Computed values

## Zr2HfTiO8 [Immm]
DFT-LDA results
average volume per atom: 12 Å^3/atom

## Si2 Sn1 [Imm2]
DFT (PBE) results
average volume per atom: 25 Å^3/atom